Computed values

fragmentation pathway [SiF₂(OSiH₃)]⁺ → SiF(OSiH₃) + [F]⁺ (gas phase) by ωB97M-V//ωB97X-D3(BJ) (remark: not checked against measurements) → energy of dissociation at 0 K 14.03 eV